Calculated properties

r2SCAN on HSE06 geometries gives a copper dopant on a boron site in c-BN (charge -1, spin 1/2, about Cs symmetry, nucleus: B with 4 N at 1.51 to 1.59 Å, 2.58 Å from the atom with the most spin, mean of 2 alike, the lower in isotropic coupling's size of 2 such) a nuclear quadrupole coupling constant of ¹¹B of -0.59 MHz and an integrated spin magnetization in the atom's Voronoi volume of 0.001 electrons. RPBE//rev-vdW-DF2 gives the reaction Hf(HCl)NCl3* → HfNCl3* + HCl* on Hf/N-terminated HfN(100) (remark: freeing the products takes more than this barrier; only an estimate, as no saddle converged; a reactant or product has no intact minimum) a reaction barrier measured from the adsorbed reactant of 0.12 eV.